Simulation summary

Q: What does r²SCAN+D3(BJ) give for monoclinic SbGaTe₃ [P2₁/m, monoclinic]?
A: The theoretical band gap is 0.2 eV.

Q: What does DFT (PBEsol) give for the (110) face of tetragonal AlFe₃Si₂ [P4/mmm, tetragonal] (5.8 Å slab)?
A: The surface energy is 2.4 J/m².

Task: estimate the r2SCAN meta-GGA result for the (110) face of tetragonal Al₅Ni₄Nb [P4/mmm, tetragonal] (8.1 Å slab).
Answer: work function 4.6 eV

Task: estimate the DFT (PBEsol) result for a neutral O-site vacancy (site 2 of 3) in orthorhombic Hf₂PbSrO₆ [Imm2, orthorhombic] (pure-element reservoirs, 30-atom supercell).
Answer: defect formation energy 5.9 eV

Q: What does DFT (PBEsol) give for a F-for-O substitution in pyrite IrO₂ (1-in-16 replacement)?
A: The density of states within about 0.4 eV of the Fermi level is 0.590 states/eV per atom.

Task: estimate the DFT (PBEsol) result for monoclinic Y₆P₂Sb₃As [Cm, monoclinic].
Answer: density of states within about 0.4 eV of the Fermi level 0.197 states/eV per atom and energy of mixing from Y3PSb2 and Y3PAs2 in the P-3m1 structure 9.434 meV/atom

Task: estimate the HSE03 result for the (101̄0) face of hexagonal Fe₃As [P6₃/mmc, hexagonal] (13.0 Å slab) (remark: doubtful).
Answer: work function 4.5 eV

Q: What does DFT (PBEsol) give for Fe10CoPd [C2/m]?
A: The volume is 11 Å³ per atom.

Task: estimate the DFT-LDA result for the (311) face of L12 Ir₃Ta [Pm3̄m, cubic] (7.0 Å slab).
Answer: density of states within about 0.2 eV of the Fermi level 0.938 states/eV per atom

Q: What does r2SCAN meta-GGA give for the (11-20) surface of MgB [R-3m] (4.7 Å film)?
A: The theoretical band gap is 0.0 eV.

Task: estimate the r2SCAN meta-GGA result for the (100) surface of Ta2Si [I4/mcm] (6.1 Å film).
Answer: surface energy 3.5 J/m²

Task: estimate the HSE06 hybrid DFT result for orthorhombic SrBa₃Se₃Te [Immm, orthorhombic].
Answer: volume 37 Å³ per atom